DFT results

formula	symmetry	functional	volume-normalized absorption cross section of a small nanosphere in water (400–700 nm) [μm²/μm³]	volume-normalized absorption cross section of a small nanosphere in water (700–1350 nm) [μm²/μm³]
Na₃Cd₂IrO₆ (sodium cadmium iridium oxide)	No. 12	DFT (r2SCAN)	7.6	8.8